Computed values

r2SCAN+rVV10 run on free-standing (010) slab of polar orthorhombic (Pca21) Hf0.5Zr0.5O2 with 2 cation layers, [001] polar axis, Hf and Zr on alternating atomic planes, H2O adsorbed on both surfaces at 2 per 27 Å² each (remark: not checked against measurements) finished: spacing between cation layers 1 and 2 (counted from the surface, mean of both faces) = 2.314 Å
r2SCAN+rVV10 run on free-standing (010) slab of polar orthorhombic (Pca21) ZrO2 with 2 cation layers, bulk P ∥ c, clean slab (remark: not checked against measurements; the film left that phase as it relaxed, and what it became depends on the search) finished: spacing between cation layers 1 and 2 (counted from the surface, mean of both faces) = 2.767 Å
r2SCAN+rVV10 run on a free-standing (11-20) film of 10 cation layers cut from wurtzite (P63mc) ZnO, with 1 × (O replaced by NH) on each face per 29 Å² cell (remark: not checked against measurements) finished: spacing between cation layers 1 and 2 (counted from the surface, mean of both faces) = 1.340 Å, spacing between cation layers 2 and 3 (counted from the surface, mean of both faces) = 1.703 Å, spacing between cation layers 3 and 4 (counted from the surface, mean of both faces) = 1.574 Å, spacing between cation layers 4 and 5 (counted from the surface, mean of both faces) = 1.638 Å, spacing between cation layers 5 and 6 (counted from the surface, mean of both faces) = 1.596 Å
r2SCAN+rVV10 run on free-standing HfO2 slab (parent phase: antipolar orthorhombic Pbca, orientation: (100), cation layers: 12), indexed with a = 10.0 Å, b = 5.2 Å, c = 5.0 Å, no adsorbates (remark: not checked against measurements) finished: spacing between cation layers 1 and 2 (counted from the surface, mean of both faces) = 2.247 Å, spacing between cation layers 2 and 3 (counted from the surface, mean of both faces) = 2.692 Å, spacing between cation layers 3 and 4 (counted from the surface, mean of both faces) = 2.296 Å, spacing between cation layers 4 and 5 (counted from the surface, mean of both faces) = 2.688 Å, spacing between cation layers 5 and 6 (counted from the surface, mean of both faces) = 2.298 Å, spacing between cation layers 6 and 7 (counted from the surface, mean of both faces) = 2.688 Å